Simulation summary

We ran DFT-LDA on an I_Te center in Be2SeTe in I-42d (1 out of 16) (remark: doubtful: it includes the strain energy of another functional's geometry) and found that its substitution energy is 1.20 eV. We ran r²SCAN on a Mn_V center (site 1 of 2) in bixbyite vanadium(III) oxide (1 out of 16) (remark: doubtful: the reference from which the result counts may be unsound) and found that its substitution energy is 1.20 eV.